Formula; System; Theory; Remark; Interlayer slip barrier [meV per unit cell]; Interlayer sliding barrier per unit area [meV/Å^2]
a bilayer of α-In2Se3-type In2S3 (fourfold side up) on α-In2Se3-type In2S3 (fourfold side down) sliding from AbBcA BaCcB to AbBcA CbAaC stacking; at -2% biaxial strain, sites lettered from the bottom, anions in capitals; rev-vdW-DF2; "not checked against measurements; a layer's own planes slip at some shifts, so it may keep its form only by symmetry; this method probably binds layers somewhat too strongly; a change to the β form may be easier than sliding"; 19.36; 1.538